First-principles data

Calculations on WAlO4 in C2/m, monoclinic with DFT (r2SCAN) yield a computed largest gap near EF of 1.404 eV and a computed energy of the lowest unoccupied state relative to the highest occupied state of 1.404 eV.
Calculations on the (11-20) surface of IrCo3Ni2 in P3m1 (3.8 Å film) with HISS yield an average DOS within approximately ±0.2 eV of the Fermi level of 0.191 states/eV per atom and a spin polarisation of the electronic states near the Fermi level of 20.46 %.
Calculations on a neutral N interstitial in VNi3Se4 in P-43m (32-atom cell) with DFT (PBEsol) yield an average DOS within approximately ±0.4 eV of the Fermi level of 0.742 states/eV per atom.
With AM05, we obtain for a neutral ruthenium antisite on the iridium site in W3Mo3RuIr in R3, rhombohedral (32 atoms per supercell, pure elements as reference) (remark: doubtful: it includes the strain energy of another functional's geometry) an E_form of 0.57 eV.